## Zr2NiSn (space group P21/m)
r2SCAN+rVV10 results
cell volume per atom: 19.8 Å^3/atom